Within r²SCAN+rVV10, BaCaPdZn (space group R3m, No. 160) is found to have a formation energy per atom of -0.4 eV atom⁻¹.
Within HSE06, Si substituting for Ga (Si_{Ga}) in CuAu-type InGaAs2 (alloy with ordered site occupancy) (remark: shallow levels aren't counted) is found to have an only stable charge state of 1 e.
Within r²SCAN+rVV10 with HSE06 band edges, a Si-site vacancy (V_{Si}) in InSiSe3 (space group P-31m, No. 162) (growth conditions giving the lowest defect formation energy) (remark: further charges may be stable) is found to have a midgap formation energy of 1.31 eV.
A dilute Rh solute in CoNi3Si4 (space group P2_1/m, No. 11) was studied in r2SCAN (remark: it replaces Co), where its ΔH_sol at saturation equals 0.05 eV and its solute misfit volume equals 5.4 Å³ per solute atom.
Within r2SCAN, Sr5Ga6O14 (space group P21/c) is found to have a calculated band gap of 3.7 eV.
Within HSE06, the (102) face of BaCuSF (space group P4/nmm, No. 129) (CuF termination above Ba, from the bulk band edges) is found to have an EA of 1.1 eV.
Within r2SCAN, the (001) face of chalcopyrite GaAlP2 (a half layer of P termination above GaAl, from the bulk band edges) is found to have an IP of 5.9 eV.
Within DD-RSH-CAM, interstitial H in Ga2GeSe (space group I-42d) is found to have a (+1/−1) defect level above the top of the valence band of 1.06 eV and a (+1/−1) defect level below the bottom of the conduction band of 0.28 eV.